threefold-coordinated Ge atom with one dangling bond and three O neighbours, near the interface between GeO$_2$ and Ge(001), 3.7 Å into the amorphous GeO2 from interface 2, total charge 0, reaction: Ge• + H2O → Ge-OH + H; LC-ωPBE + transition-state theory with a kT/h prefactor (remark: one path at one site in one model; the released atom ends up bonded, not free; not checked against measurements); log10 k_−1 (k_−1 in s⁻¹, reverse step, ZPE-corrected) at 125 °C -6.5; log10 k_−1 (k_−1 in s⁻¹, reverse step, ZPE-corrected) at 400 °C 1.7
reaction Ru(acac)2(CO)2* → Ru(CH3C(O)CHC(CH2)O)(acac)(CO)2* + H* on Ru(10-11), acac: acetylacetonate; harmonic transition-state theory on rev-vdW-DF2 (remark: this method missed its lab check on barriers; close to its periodic image, so may depend on the cell's size); log10(k$_f$/s⁻¹) at 200 °C 12.3; log10(k$_f$/s⁻¹) at 300 °C 12.3; log10(k$_f$/s⁻¹) at 400 °C 12.4; base-10 logarithm of the per-site reverse rate constant in s⁻¹ at 300 °C and unit coverages 3.4; log10 of the reaction probability per gas-surface collision at 300 °C 0.0
MgF$_2$(110) slab, ligand transfer F* + GaCl3 → Cl* + GaFCl2, which hands Cl to a top Mg atom (originally bonded to 5 F), in-plane supercell area: 1.58 nm2; r²SCAN+rVV10 (remark: this method missed its lab check on barriers; no saddle was found; the ligand ends on another atom); energy barrier from the adsorbed state 2.54 eV
non-crystalline In–Ga–Zn oxide with [In]:[Ga]:[Zn] = 10:1:1, O atom (bonded to 3 In and 1 Zn; 3.61 Å from the defect) at interstitial H (charge +1; as a hydroxyl; nearest metals In at 2.6 Å, In at 2.6 Å, Zn at 2.7 Å, In at 2.8 Å and In at 3.3 Å); HSE06 on r²SCAN geometries (remark: such values missed their lab check; a learned potential made the glass); ¹⁷O NMR quadrupolar coupling parameter C_Q 4.21 MHz